Calculated properties

formula	symmetry	case	theory	result
La2ZnRhO6	P2_1/c	-	HSE06	calculated smallest direct band-gap energy Eg,dir 1.57 eV
double perovskite LiBa2OsO6	-	-	r2SCAN+U	E_f -2.21 eV per atom
HfFeAl	Cmcm	-	r2SCAN	B0 130 GPa
K8Tl3MgNbO3F12	I4mm	-	DD-RSH-CAM with spin-orbit coupling	calculated energy by which the lowest direct gap exceeds the band gap with the DD-RSH-CAM functional 1.16 eV
HgCd2ZnTe4	P-4m2	(001) surface	the study of adsorption in HSE06+D4 (starting from r2SCAN+rVV10's structures)	HSE06+D4 adsorption energy of oxygen 2.28 eV; HSE06+D4 adsorption energy of sulfur 0.71 eV; HSE06-D4 adsorption energy of O relative to that of S 1.58 eV
La2WO6	P-3	-	r2SCAN+U	modulus of rigidity 54 GPa; elastic modulus 142 GPa
(310)-oriented alluaudite-type Na3In2(PO4)3 surface	-	-	r2SCAN	γ_surf 0.76 J/m2
NaMoSeS	P-1	(010) surface	r2SCAN+rVV10	γ_surf 0.68 J/m2
BiTiSbO6	P312	-	r2SCAN+rVV10	average volume per atom 13.0 Å^3/atom
TaRu7	P-6m2	-	r2SCAN	modulus of rigidity 165 GPa; elastic modulus 422 GPa
Rb12As4Se11	P1	-	HSE06+D3	average volume per atom 34.8 Å^3/atom
Mg38HgS39	P4	-	HSE06	calculated band gap 2.84 eV